Simulation summary

Formula; Symmetry; Functional; Shear modulus G [GPa]; Elastic modulus [GPa]; Poisson ratio; ρ [g/cm^3]; Inverse volume compressibility [GPa]; Elastic anisotropy index Aᵁ; expt.
La2Au3Al6; No. 189; r2SCAN; 35.3; 94.0; 0.33; 7.38; 91.9; 0.70; -
trivanadium heptoxide (V3O7); No. 59; r²SCAN+U+rVV10; 45.1; 112; 0.25; 3.65; 48.7; 3.9; V3O7 (C2/c): density 3.46 g/cm³ (single crystal, macroscopic density)
Cu5O2(AsO4)2; No. 2; r2SCAN; 43.4; 113; 0.30; 5.32; 74.6; 1.9; -
orthorhombic β-sodium vanadyl phosphate; -; r²SCAN+U; 58.1; 146; 0.26; 3.38; 92.0; 1.1; -
TaCo2Ir; No. 123; r2SCAN; 131; 337; 0.29; 15.7; 258; 1.2; -
Sc3PtCu2; No. 164; r2SCAN; 44.1; 117; 0.33; 7.36; 113; 0.20; -
Sc5Zn3; No. 123; r2SCAN; 45.3; 112; 0.24; 4.32; 71.9; 1.0; -
Mo2RuPd; I4/mmm; r2SCAN; 138; 355; 0.29; 11.3; 278; 1.2; -
Y3NiAlS7; No. 173; r2SCAN; 38.4; 96.8; 0.26; 3.92; 67.5; 0.05; -
Sc(ClO4)2(OH)·H2O; No. 14; r²SCAN+rVV10; 12.2; 30.8; 0.26; 2.53; 17.9; 1.5; -
D03-type vanadium-gallium; -; r2SCAN; 72.2; 187; 0.29; 6.62; 152; 0.98; V3Ga (Pm-3n): density 6.64 g/cm³ (x-ray lattice parameters)
Ni8Ga2Si; C2/m; r2SCAN; 62.7; 171; 0.36; 8.77; 206; 2.9; -
La3YIn4; No. 123; r2SCAN; 24.2; 63.1; 0.30; 6.72; 53.7; 2.7; -
Ag2Mo2O5(SeO3)2; No. 15; r2SCAN; 18.5; 49.6; 0.34; 5.29; 46.1; 1.9; -
Mg5MnO6; No. 12; r²SCAN+U; 119; 288; 0.21; 3.92; 165; 0.18; -
ScCrTeO6; No. 163; r²SCAN+U; 96.7; 246; 0.27; 5.28; 173; 0.22; -
Ba2HfO4; No. 139; r2SCAN; 62.2; 159; 0.28; 7.34; 119; 0.37; -
Li8Nb2O9; No. 2; r2SCAN; 71.0; 174; 0.23; 3.56; 106; 0.26; -
NaBi3V2O10; No. 1; r2SCAN; 25.7; 64.5; 0.25; 6.30; 42.3; 1.7; -
ZrRhPtIn; No. 119; r2SCAN; 65.5; 175; 0.34; 12.1; 181; 1.0; -
La4AsSe3; Pm-3m; r²SCAN+rVV10; 40.3; 103; 0.27; 6.34; 75.5; 2.1; -
Mg2In2Bi3; No. 2; r²SCAN+rVV10; 13.7; 36.6; 0.34; 7.38; 35.2; 0.97; -
B20 PtAl; No. 198; r2SCAN; 83.6; 221; 0.32; 12.7; 204; 0.01; density 12.8 g/cm³ (X-ray)
AgRhS2; P21/m; r2SCAN; 25.3; 69.8; 0.38; 5.90; 94.2; 5.1; -
In3SbSe2; No. 139; r²SCAN+rVV10; 28.9; 74.8; 0.29; 6.73; 59.8; 0.67; -
lanthanum fluoride selenide (LaSeF); No. 187; r2SCAN; 42.6; 110; 0.29; 6.13; 84.0; 0.35; -
LaOsGe3; I4mm; r2SCAN; 55.2; 142; 0.28; 9.01; 108; 0.13; -
Ir5Zn2GaB2; P4/mbm; r2SCAN; 107; 282; 0.32; 15.5; 256; 0.21; -
Ba2Zn5Si3; P4mm; r2SCAN; 42.9; 105; 0.22; 5.50; 62.9; 0.29; -
La2Rh5InB2; P4/mbm; r2SCAN; 52.8; 142; 0.34; 9.74; 153; 0.07; -
Cu2GaAlSe2S2; No. 5; r2SCAN; 34.9; 91.2; 0.31; 4.62; 78.4; 0.80; -
AgCuIn2Se4; No. 121; r²SCAN+rVV10; 17.5; 47.7; 0.37; 5.77; 59.9; 1.1; -